Formula & Case & Theory & Remark & Ground-state QTAIM charge of Ni [e] & Atoms-in-molecules (AIM) charge on Ni with the core vacancy present and its charge counted [e] \\
\hline
bare NiSi(010), in the setting Pnma, whose b is the shortest axis & surface Ni atom (bonded to 5 Si, and to C of the adsorbate; 0.2 Å above the adsorbate-free surface's top heavy atom) beside reacted Mo(CO)6 (split into C5MoO5 (on Ni and Si) and CO (on Ni)), coverage 0.89 per nm² & r2SCAN on r2SCAN+rVV10 geometries & the thin slab distorts; the surface is metastable, as it has a lower form; other products may be lower & -0.03 & 0.23 \\
pristine NiAl (110) facet & surface Ni atom (bonded to 6 Al and 3 Ni, and to C and Ni of the adsorbate; level with the adsorbate-free surface's top heavy atom; one of 2 alike) beside intact adsorbed Ni(CO)4, coverage = 1.08/nm2 & r2SCAN on r2SCAN+rVV10 geometries & partly dissociated, with a bond stretched by over 18%; at best metastable, as a reacted form is lower & -1.22 & -0.59 \\